Computed values

1. In4NAs3 (P21), neutral In vacancy defect (site 4 of 4), relative to the pure elements, supercell of 32 atoms: HSE06 (remark: doubtful: it includes the strain energy of another functional's geometry) energy of formation 1.71 eV
2. Sn4Rh3InSr2 (P-4m2), neutral In antisite on the Sn site (site 2 of 3), relative to the pure elements, supercell of 30 atoms: r²SCAN energy of formation 0.23 eV